Crystal & Symmetry & Theory & Remark & Energy of formation [eV/atom] \\
\hline
BaAgGa6 & P4/mmm & DFT-LDA & doubtful: it includes the strain energy of another functional's geometry & -0.33 \\
Rh4Co5Ni & P-6m2 & PET-OMat-S (machine-learned potential) & - & 0.06 \\
Sc2FeCo3 & R-3m & AM05 & - & -0.33 \\
GePtS2Te2 & P-3m1 & HSE06 hybrid DFT & doubtful: it includes the strain energy of another functional's geometry & -0.19 \\